Calculated properties

When Hf3SeS4Te [P1] is calculated with rev-vdW-DF2, the mixing energy relative to Hf3Se5Te and Hf3S5Te in the R3 structure is 0.015 meV atom⁻¹.
When Hf3Se3S2Te [P1] is calculated with r2SCAN+rVV10 (remark: doubtful: it includes the strain energy of another functional's geometry), the mixing energy relative to Hf3Se5Te and Hf3S5Te in the R3 structure is 0.184 meV atom⁻¹.